Simulation summary

[DFT-HSE06] SiO2 film on (11-20)-oriented 4H-SiC, C atom (bonded to 3 C at 1.56 to 1.57 Å; 0.5 Å from the defect's centre; 3.4 Å into the 4H-SiC from the interface) at a Si vacancy (charge +1; spin moment 1 μB; 3.8 Å into the 4H-SiC from the interface) in a stack (remark: one small model of the interface; atoms move off their sites): IAO atomic charge of carbon in the electronic ground state = -0.04 e